Calculated properties

| formula | system | functional | theoretical widest DOS gap near the Fermi level EF [eV] | theoretical energy gap between occupied and unoccupied states [eV] | net spin magnetic moment per cell [Bohr magnetons] | maximum local spin moment [Bohr magnetons] | measured |
|---|---|---|---|---|---|---|---|
| alpha-V2O5 | Fe-for-vanadium substitution, 1/8 substitution | DD-r²SCANH | 3.005 | 3.005 | 3 | 2.161 | undoped V2O5 (Pmmn): band gap 2.23 eV |